Computed values

formula  case  functional  remark  contribution of the gas-phase electronic energy to Δ‡G at T = 25 °C [kJ/mol]  implicit-solvent correction to the activation free energy at 25 °C [kJ/mol]  ZPE contribution to ΔG‡ at 25 °C [kJ/mol]  thermal enthalpy contribution to the Gibbs free energy of activation at 25 °C [kJ/mol]  entropic barrier −TΔS‡ at 25 °C [kJ/mol]
Hf–N bond scission in Hf(OH)$_3$-NHHf(OH)$_3$ (oxidized Hf nitride surface cluster) by aqueous HF in the presence of H$_3$O⁺  route starting with metal binding of the new group, in 1 M pre-associated etchant with 3 extra explicit solvent waters  ωB97M-V/SMD//B3LYP-D4  this method missed its lab check; rough, as its top isn't a saddle; the metal has fewer neighbors than in many solids, so may react far more easily than its film; the metal may hold too few waters; ωB97M-V's barriers on metals are below measured ones; forms with a further bridge, which can be much lower, were left out  68.9  6.0  -7.2  -0.9  1.8